1. Cd₂AgCu₃Si₂Te₈ (C2): WC computed bandgap energy 0.3 eV
2. Cd₅FeZr₆ (Immm): HSE06 computed bandgap energy 0.0 eV